- PdSn2 (Fm-3m): GGA-PBEsol (remark: doubtful) average DOS within approximately ±0.4 eV of the Fermi level 0.375 states/eV per atom
- SnSi2N4 (P2_1/m): WC (remark: doubtful: it includes the strain energy of another functional's geometry) ΔEf -0.63 eV per atom